Calculated properties

Compound  Space group  Case  Functional  Result
Y2ZnIn  -  (110) film, about 10 Å thick, with Sn for the outermost In  r²SCAN  workfunction 3.66 eV
(1 0 0) RhNb4Ti4 surface  I4/mmm, #139  film thickness 9.6 Å  HSE06  D(E) averaged from about 0.2 eV below to about 0.2 eV above E_F 0.696 states/eV per atom
SnCdGe2O6  C2/c, #15  -  HSE12s  calculated E_g (direct) 2.164 eV
RhSrKH6  F-43m, #216  -  PBEsol  CBM effective mass 0.59 m₀